According to HISS, a Sc atom occupying a Hf lattice site in ZrHfO4 (Pc) (M_tot = 1 μ_B at q = 0, M_tot = 0 μ_B at q = -1) (remark: the same atoms are lower as another defect; the host also self-traps holes; such barriers missed their lab check, and real ones can be far lower) has a classical capture barrier from the configuration-coordinate curves (hole capture at charge -1) of 0.00 eV and a Marcus capture barrier (hole capture at charge -1) of 0.00 eV.